Formula & Space group & Theory & Average nearest-neighbor distance around Al (CN = 5) [Å] \\
\hline
InAlBa3O6 & Cmcm & r²SCAN & 1.902 \\
WAlSe4 & C2/m & r²SCAN & 2.476 \\